Simulation summary

compound  symmetry  method  result
Ca₂NbPt₃Ge₄  P-4m2, no. 115  r2SCAN  elastic tensor component C11 146 GPa; elastic tensor component C12 97.6 GPa; elastic tensor component C13 102 GPa; elastic tensor component C33 177 GPa; elastic tensor component C44 35.0 GPa; elastic tensor component C66 42.3 GPa
Al₂BiAs  I-42d, no. 122  r²SCAN+rVV10  E_form -0.26 eV atom⁻¹
Ni₅Ge₂  P6₃cm, no. 185  r2SCAN  mean net atomic charge of Ni from Bader analysis -0.05 e; mean net atomic charge of Ge from Bader analysis 0.13 e
TlNbF₆  Fm-3m, no. 225  r2SCAN  E_form -3.07 eV atom⁻¹